Calculated properties

amorphous Al$_{2}$O$_{3}$ with 7.2 F atoms/nm², surface Al atom (bonded to F and 3 O, and to N of the adsorbate; 1.5 Å below the adsorbate-free surface's top heavy atom) beside intact adsorbed SiMe3(NMe2), at a coverage of 0.90/nm² by HSE06 ΔSCF on r2SCAN+rVV10 geometries (remark: its lab check passed, but had no case like this; one small patch, and a learned potential made the glass; the surface is metastable, as it has a lower form; a bond of the surface opens) -> Al 2p3/2 BE shift from the substrate signal 0.53 eV
clean RuAl(110) surface, surface Al atom (bonded to 6 Ru and 3 Al, and to Cl of the adsorbate; level with the adsorbate-free surface's top heavy atom) beside reacted SiHCl3 (split into Cl2Si (on Ru), H (on Ru) and Cl (on Al and Ru)), at a coverage of 1.00/nm² by PBEsol ΔSCF on r2SCAN+rVV10 geometries (remark: its lab check passed, but had no case like this; other products may be lower) -> Al 2p3/2 BE shift from the substrate signal 0.64 eV
clean AlN(10-10) surface, surface Al atom (bonded to 3 N, and to N of the adsorbate; 0.1 Å below the adsorbate-free surface's top heavy atom) beside reacted SiMe3(NMe2) (split into C4H12NSi (on Al and N) and CH3 (on Al)), at a coverage of 1.08/nm² by PBEsol ΔSCF on r2SCAN+rVV10 geometries (remark: its lab check passed, but had no case like this; other products may be lower) -> Al 2p3/2 BE shift from the substrate signal 0.08 eV
silanol-terminated SiO$_{2}$ (α-cristobalite, (101) face) with 4.9 single ≡Si–OH sites per nm², Al atom (bonded to H and 2 C, and to O of the surface) of intact adsorbed AlHMe2, at a coverage of 0.61/nm² by HSE06 ΔSCF on r2SCAN+rVV10 geometries (remark: not checked against measurements) -> core-level Al 2p3/2 binding-energy shift (relative to Al bonded to H and 2 C in gaseous AlHMe2) -1.13 eV
clean NiAl(110) surface, surface Al atom (bonded to 6 Ni and 4 Al, and to W of the adsorbate; 0.1 Å above the adsorbate-free surface's top heavy atom) beside reacted W(CO)6 (split into C5O5W (on Al and Ni) and CO (on Ni)), at a coverage of 1.08/nm² by r2SCAN ΔSCF on r2SCAN+rVV10 geometries (remark: its lab check passed, but had no case like this; other products may be lower) -> Al 2p3/2 BE shift from the substrate signal -0.05 eV, ΔBE_initial(Al 2p3/2) vs. substrate peak 0.10 eV, screening component of the substrate-referenced aluminum 2p3/2 binding-energy shift -0.15 eV
bare Si(100) slab with p(2×2) dimer buckling, Al atom (in C4H10Al; bonded to 2 C, and to 2 Si of the surface) of reacted AlEt3 (split into C4H10Al (on Si) and C2H5 (on Si)), at a coverage of 0.85/nm² by r2SCAN ΔSCF on r2SCAN+rVV10 geometries (remark: not checked against measurements; other products may be lower) -> Al 2p3/2 binding energy shift with respect to Al bound to 3 C in gas-phase triethylaluminum -1.75 eV, initial-state part of the Al 2p3/2 shift (relative to Al bonded to 3 C in gaseous AlEt3) 0.77 eV, final-state (screening) part of the Al 2p3/2 shift (relative to Al bonded to 3 C in gaseous AlEt3) -2.52 eV
clean (111) surface of rhodium, Al atom (in AlCl2; bonded to 2 Cl, and to 3 Rh of the surface) of reacted AlCl3 (split into AlCl2 (on Rh) and Cl (on Rh)), at a coverage of 1.01/nm² by RPBE ΔSCF on r2SCAN+rVV10 geometries (remark: not checked against measurements; other products may be lower) -> ΔE$_{B}$(Al 2p3/2) relative to Al bound to 3 Cl in AlCl$_{3}$(g), with the adsorbate-free work function φ added to the Fermi-referenced E$_{B}$ -4.21 eV
clean MgO(100) surface, Al atom (bonded to 3 C, and to O of the surface) of intact adsorbed AlMe3, at a coverage of 0.71/nm² by HSE06 ΔSCF on r2SCAN+rVV10 geometries (remark: not checked against measurements) -> binding-energy shift ΔE$_{B}$ of the Al 2p3/2 level relative to Al with 3 C neighbors in gaseous Me3Al -2.55 eV